Calculated properties

EAM (force field) gives TiW$_4$ [I4/m, tetragonal] an elastic constant C44 of 140.0 GPa, a Poisson's ratio (Hill average) of 0.277, a longitudinal speed of sound in a polycrystal of 5.099 km/s, a transverse speed of sound in a polycrystal of 2.834 km/s and an elastic Debye temperature of 371.5 K. SevenNet-l3i5+D3(BJ) (machine-learned potential) gives Zn$_2$HfSiO$_6$ [R3, rhombohedral] an elastic constant C44 of 99.64 GPa, a Poisson's ratio (Hill average) of 0.305, a longitudinal speed of sound in a polycrystal of 6.982 km/s, a transverse speed of sound in a polycrystal of 3.699 km/s and an elastic Debye temperature of 569.8 K. PET-OMat-S (machine-learned potential) predicts that Ti$_2$NAs [P6$_3$/mmc, hexagonal] has an elastic constant C44 of 138.9 GPa, a Poisson's ratio (Hill average) of 0.266, a longitudinal speed of sound in a polycrystal of 7.244 km/s, a transverse speed of sound in a polycrystal of 4.089 km/s and an elastic Debye temperature of 576.1 K. PET-OMAD-S (machine-learned potential) gives SrMg$_2$InSn [I4mm, tetragonal] an elastic constant C44 of 26.53 GPa, a Poisson's ratio (Hill average) of 0.258, a longitudinal speed of sound in a polycrystal of 3.853 km/s, a transverse speed of sound in a polycrystal of 2.199 km/s and an elastic Debye temperature of 241.8 K. SevenNet-0 (machine-learned potential) gives Hf$_2$Zr$_3$N$_4$ [P$\bar{3}$m1, trigonal] (remark: doubtful: the cell is unstable against strain in DFT) an elastic constant C44 of 51.47 GPa, a Poisson's ratio (Hill average) of 0.350, a longitudinal speed of sound in a polycrystal of 5.286 km/s, a transverse speed of sound in a polycrystal of 2.537 km/s and an elastic Debye temperature of 356.6 K. rigid-ion Morse (force field) predicts that Ba$_2$SrTiSn$_2$O$_9$ [P$\bar{3}$m1, trigonal] has an elastic constant C44 of 83.30 GPa, a highest zone-centre vibration of the computed cell of 808.8 cm⁻¹, a Poisson's ratio (Hill average) of 0.259, a longitudinal speed of sound in a polycrystal of 6.517 km/s, a transverse speed of sound in a polycrystal of 3.715 km/s and an elastic Debye temperature of 517.5 K. DFT (PBEsol) predicts that PdNiAgSn [I-4m2] has an elastic constant C44 of 68.00 GPa, a Drude plasma energy (mean over directions) of 6.892 eV, a Drude plasma energy (in the basal plane) of 6.776 eV, a Drude plasma energy (along c) of 7.120 eV, a resistivity times mean free path, ρλ (mean over directions) of 7.967 10⁻¹⁶ Ω m² and a resistivity times mean free path, ρλ (in the basal plane) of 8.067 10⁻¹⁶ Ω m². SevenNet-0 (machine-learned potential) predicts that CuAlSn$_2$O$_6$ [R3, rhombohedral] has an elastic constant C44 of 53.26 GPa, a Poisson's ratio (Hill average) of 0.312, a longitudinal speed of sound in a polycrystal of 6.063 km/s, a transverse speed of sound in a polycrystal of 3.168 km/s and an elastic Debye temperature of 469.9 K. SOGGA gives Li$_3$TaS$_4$ [P$\bar{4}$3m, cubic] an elastic constant C44 of 3.46 GPa, a Poisson's ratio (Hill average) of 0.261, a longitudinal speed of sound in a polycrystal of 2.848 km/s, a transverse speed of sound in a polycrystal of 1.619 km/s and an elastic Debye temperature of 178.6 K. PET-OMAD-S (machine-learned potential) predicts that MoSi$_5$C$_6$ [P3m1, trigonal] has an elastic constant C44 of 104.4 GPa, a Poisson's ratio (Hill average) of 0.242, a longitudinal speed of sound in a polycrystal of 9.915 km/s, a transverse speed of sound in a polycrystal of 5.781 km/s and an elastic Debye temperature of 865.9 K. rigid-ion Morse (force field) predicts that ordered Mg$_{0.8}$Zn$_{0.2}$O [R$\bar{3}$m, rhombohedral] has an elastic constant C44 of 99.95 GPa, a Poisson's ratio (Hill average) of 0.251, a longitudinal speed of sound in a polycrystal of 8.517 km/s, a transverse speed of sound in a polycrystal of 4.911 km/s and an elastic Debye temperature of 768.4 K. MACE-MPA-0 (machine-learned potential) predicts that Nb3C2 [P4/mbm] has an elastic constant C44 of 106.5 GPa, a Poisson's ratio (Hill average) of 0.312, a longitudinal speed of sound in a polycrystal of 7.425 km/s, a transverse speed of sound in a polycrystal of 3.879 km/s and an elastic Debye temperature of 559.9 K. MACE-MPA-0 (machine-learned potential) gives CuAl$_6$Si$_2$ [P$\bar{6}$2m, hexagonal] an elastic constant C44 of 20.64 GPa, a Poisson's ratio (Hill average) of 0.378, a longitudinal speed of sound in a polycrystal of 6.026 km/s, a transverse speed of sound in a polycrystal of 2.669 km/s and an elastic Debye temperature of 357.3 K. SevenNet-l3i5 (machine-learned potential) gives W2Nb2Ge3Si5 [P4mm] an elastic constant C44 of 96.23 GPa, a Poisson's ratio (Hill average) of 0.307, a longitudinal speed of sound in a polycrystal of 6.082 km/s, a transverse speed of sound in a polycrystal of 3.211 km/s and an elastic Debye temperature of 436.1 K. PET-OMat-S (machine-learned potential) predicts that KYTe$_2$ [P$\bar{3}$m1, trigonal] has an elastic constant C44 of 14.55 GPa, a Poisson's ratio (Hill average) of 0.250, a longitudinal speed of sound in a polycrystal of 3.331 km/s, a transverse speed of sound in a polycrystal of 1.923 km/s and an elastic Debye temperature of 191.5 K. PET-OMAD-S (machine-learned potential) predicts that Ti$_6$Ga$_2$As [P$\bar{6}$2m, hexagonal] has an elastic constant C44 of 72.75 GPa, a Poisson's ratio (Hill average) of 0.330, a longitudinal speed of sound in a polycrystal of 5.621 km/s, a transverse speed of sound in a polycrystal of 2.835 km/s and an elastic Debye temperature of 375.8 K. MACE-MPA-0 (machine-learned potential) gives CuTiP$_2$ [P4/nmm, tetragonal] an elastic constant C44 of 75.63 GPa, a Poisson's ratio (Hill average) of 0.298, a longitudinal speed of sound in a polycrystal of 6.339 km/s, a transverse speed of sound in a polycrystal of 3.401 km/s and an elastic Debye temperature of 479.5 K. PET-OMat-S (machine-learned potential) predicts that Ru$_2$AuAl$_3$ [P4/mmm, tetragonal] has an elastic constant C44 of 76.14 GPa, a Poisson's ratio (Hill average) of 0.278, a longitudinal speed of sound in a polycrystal of 5.518 km/s, a transverse speed of sound in a polycrystal of 3.058 km/s and an elastic Debye temperature of 417.3 K. DFT (PBEsol) predicts that Au$_2$ZnGeTe$_4$ [I$\bar{4}$, tetragonal] has an elastic constant C44 of 25.47 GPa, a Poisson's ratio (Hill average) of 0.348, a longitudinal speed of sound in a polycrystal of 3.284 km/s, a transverse speed of sound in a polycrystal of 1.587 km/s and an elastic Debye temperature of 172.3 K. PET-OMAD-S (machine-learned potential) predicts that KLaSe2 [P-3m1] has an elastic constant C44 of 13.11 GPa, a Poisson's ratio (Hill average) of 0.289, a longitudinal speed of sound in a polycrystal of 3.317 km/s, a transverse speed of sound in a polycrystal of 1.807 km/s and an elastic Debye temperature of 189.2 K. PET-OMat-S (machine-learned potential) gives ordered In$_{0.125}$Ga$_{0.375}$Al$_{0.5}$As [R3m, rhombohedral] an elastic constant C44 of 32.57 GPa, a Poisson's ratio (Hill average) of 0.250, a Vickers hardness (empirical estimate) of 5.538 GPa, a longitudinal speed of sound in a polycrystal of 5.005 km/s, a transverse speed of sound in a polycrystal of 2.889 km/s and an elastic Debye temperature of 329.4 K. PET-MAD-S 1.6 (machine-learned potential) predicts that Mg$_2$Y$_2$CuAu$_3$ [I4mm, tetragonal] has an elastic constant C44 of 30.95 GPa, a Poisson's ratio (Hill average) of 0.330, a longitudinal speed of sound in a polycrystal of 3.529 km/s, a transverse speed of sound in a polycrystal of 1.779 km/s and an elastic Debye temperature of 218.6 K. PET-OMat-S (machine-learned potential) predicts that CaLiAl [P$\bar{6}$2m, hexagonal] (remark: doubtful: it relaxed to a cell whose proportions differ from the given one's by over 8%) has an elastic constant C44 of 19.48 GPa, a Poisson's ratio (Hill average) of 0.354, a longitudinal speed of sound in a polycrystal of 4.941 km/s, a transverse speed of sound in a polycrystal of 2.347 km/s and an elastic Debye temperature of 268.6 K. PET-OMAD-S (machine-learned potential) predicts that MgCd$_5$S$_2$Te$_4$ [P3m1, trigonal] has an elastic constant C44 of 12.07 GPa, a Poisson's ratio (Hill average) of 0.356, a longitudinal speed of sound in a polycrystal of 3.427 km/s, a transverse speed of sound in a polycrystal of 1.621 km/s and an elastic Debye temperature of 173.6 K.